Computed values

[transition-state theory on optB88-vdW//r²SCAN+rVV10] methyl-functionalized amorphous SiO2 (model of SiOCH) with 2.8 Si-CH3/nm² and 1.4 OH/nm², 1,3-dimethylimidazol-2-ylidene adsorbed, in-plane cell area 1.45 nm², pressure of the gas 10 Pa (remark: not checked against measurements; one patch of a glass that a learned potential made; the slab may have a lower form): log₁₀ of the equilibrium fractional surface coverage of the undissociated molecule at 250 °C, reactions excluded = -0.5